DFT results

According to DFT-r2SCAN, O_i in Ra9Sn4O17 [#82] has a V(host + one O atom) − V(host) of 10.7 Å³ and a difference in total cell magnetic moment (with minus without one interstitial O atom) of 2 μB.